Simulation summary

Calculations on a sheet of trigonal chromium selenide bromide (P3m1) (1-layer) with r2SCAN+rVV10 yield a maximum local spin moment of 3.079 μ_B and an orbital contribution to the magnetic moment of the most magnetic element of 0.005 μ_B.
With PBEsol, we obtain for the (001) surface of MgRhZn (I4/mmm) (20.4 Å film) a surface energy of 0.84 J m-2.
With PBEsol+DMFT, we obtain for hexagonal NiSr₃ (P6₃22) a largest paramagnetic-state d-shell local moment at long times of 0.000 μ_B, a maximum instantaneous local moment of a d shell of 0.768 μ_B and a ratio of the quasiparticle effective mass to the band mass of 1.013.
With N12, we obtain for cubic AlAuZr (F4̄3m) a VRH shear modulus G of 49.51 GPa, a VRH-averaged elastic modulus E of 131.2 GPa, a single-crystal elastic constant C11 of 184.3 GPa, a single-crystal elastic constant C12 of 94.81 GPa, a single-crystal elastic constant C44 of 52.96 GPa and an isotropic Poisson ratio (VRH) of 0.325.
With PET-OMat-S (machine-learned potential), we obtain for PtSnSe (Pca21) a volume per atom of 21.4 A^3/atom.
Calculations on tetragonal RhMg₂ (I4/mmm) with HSE06 (remark: doubtful: it includes the strain energy of another functional's geometry) yield a heat of formation of -0.55 eV atom⁻¹.
With PBEsol, we obtain for tetragonal Cu₃CoSc₄ (110) (P4/mmm) (slab thickness = 4.5 Å) a computed bandgap of 0.00 eV.
With TM, we obtain for orthorhombic TlCNS (010) (Pbcm) (slab thickness = 13.3 Å) a valence band maximum below the vacuum level of 5.67 eV.
With HSE06, we obtain for Pt4Zn3Al (C2/m) (remark: doubtful) a density of states within about 0.4 eV of the Fermi energy of 0.141 states/eV per atom.
Calculations on Ir8Ni (I4/mmm) with N12 (remark: without LO-TO splitting) yield a highest-frequency Γ mode without LO–TO splitting of 195 1/cm.
Calculations on orthorhombic GaBiO₃ (001) (Pcca) (slab thickness = 19.8 Å) with EV93 yield an electron affinity (EA) of 1.94 eV.
With HSE06, we obtain for neutral nitrogen at an interstitial site (Nᵢ) in tetragonal Ag₂Mg₄Ca (P4₂/mnm) (28 atoms per supercell) a density of states within about 0.4 eV of the Fermi energy of 0.312 states/eV per atom.
With LDA, we obtain for a sheet of tetragonal ordered CuS₀.₅Te₀.₅ (P4mm) (4 layers thick) a computed bandgap of 0.00 eV.
With PBEsol+D3(BJ), we obtain for Ba2Cu3AgO4 (C2/m) a directional harmonic mean hole mass ⟨1/mh*⟩⁻¹ of 0.739 m_e and an excess enthalpy over a mechanical mixture of I41/amd BaAg₂O₂ and I41/amd BaCu₂O₂ of -2.961 meV/atom.
With r2SCAN+rVV10, we obtain for neutral hydrogen at an interstitial site (Hᵢ) in monoclinic VKS₂O₈ (C2/m) (36 atoms per supercell) a net spin magnetic moment per cell of 7 μ_B and a maximum local spin moment of 1.925 μ_B.
Calculations on neutral zinc on the gold site (Zn_{Au}) in hexagonal ZnAuNb₄C₂ (P6̄m2) (32-atom supercell, referenced to the pure elements) with PBEsol yield a defect formation energy of 0.21 eV.
Calculations on hexagonal ZnTi₆Te₂ (101̄0) (P6̄2m) (slab thickness = 12.2 Å) with r2SCAN+rVV10+SOC yield an electron work function of 3.71 eV.
Calculations on gallium-site zinc (Zn_{Ga}) (site 2 of 3) in monoclinic AlGa₃In₃As₇ (Cm) (site fraction 1/9) with r2SCAN+rVV10 yield a computed largest gap near EF of 0.676 eV and a computed energy separation between the highest filled and lowest empty states of 0.000 eV.
Calculations on a neutral S-on-Te antisite in Cd4S3Te (Pm) (32-atom cell, from the pure elements) with MACE-MPA-0 (machine-learned potential) yield a defect formation energy of -0.48 eV.
Calculations on a neutral chlorine vacancy (V_{Cl}) (site 1 of 2) in rhombohedral Tl₂ScCsCl₆ (R3) (30 atoms per supercell) with HISS yield a computed largest gap near EF of 4.283 eV, a computed energy separation between the highest filled and lowest empty states of 0.588 eV, a net spin magnetic moment per cell of 1 μ_B and a maximum local spin moment of 0.155 μ_B.
With PBEsol, we obtain for neutral hydrogen at an interstitial site (Hᵢ) in rhombohedral GeSi₁₁ (R3) (48-atom supercell, Si-rich conditions) a defect formation energy of 1.44 eV.
Calculations on trigonal W₂TaN₃ (P3m1) with HSE06 yield a density of states within about 0.4 eV of the Fermi energy of 0.494 states/eV per atom.
With MS-PBEl, we obtain for aragonite calcium carbonate (001) (slab thickness = 15.9 Å) (remark: doubtful: it includes the strain energy of another functional's geometry) a surface energy of 0.58 J m-2. In experiments on CaCO3 (R-3c), the surface energy is 0.23 J/m² (single crystal, 298 K).
With HSE06, we obtain for orthorhombic In₄GeS₃ (100) (Pmmn) (slab thickness = 11.1 Å) (remark: doubtful: this k-mesh is coarse for a metal) an electron work function of 3.63 eV.
Calculations on Ru7Rh2Pt5 (P3m1) with r²SCAN yield a heat of formation of 0.02 eV atom⁻¹.
With PBEsol, we obtain for a neutral fluorine vacancy (V_{F}) in tetragonal Y₂SrF₈ (P4/mmm) (33 atoms per supercell) a net spin magnetic moment per cell of 1 μ_B and a maximum local spin moment of 0.062 μ_B.
With WC, we obtain for cubic InNbTi₂ (Fm3̄m) a density of states within about 0.4 eV of the Fermi energy of 1.004 states/eV per atom.
Calculations on a neutral germanium vacancy (V_{Ge}) in hexagonal Nb₂Zr₃Ge₃ (P6₃/mcm) (32 atoms per supercell) with PBEsol yield a density of states within about 0.4 eV of the Fermi energy of 0.631 states/eV per atom.
Calculations on a (001) film of CuAg₄ (around 9 Å thick, {111} surface in the parent cubic setting, substitutional Zn on the outermost Ag sites) with HSE06 yield a computed bandgap of 0.00 eV.
With r2SCAN+D3(BJ)-ATM, we obtain for oxygen-site nitrogen (N_{O}) in orthorhombic hafnium dioxide (Pbcn) (site fraction 1/16) a net spin magnetic moment per cell of 1 μ_B and a maximum local spin moment of 0.691 μ_B.
With r²SCAN, we obtain for tellurium-site selenium (Se_{Te}) (site 6 of 6) in triclinic ZnCd₂Te₃ (P1) (site fraction 1/12) a substitutional energy of -0.37 eV.
Calculations on nitrogen-site carbon (C_{N}) (site 2 of 3) in triclinic Hf₅ScN₅ (P1̄) (site fraction 1/15) with HSE06 yield a density of states within about 0.4 eV of the Fermi energy of 0.248 states/eV per atom.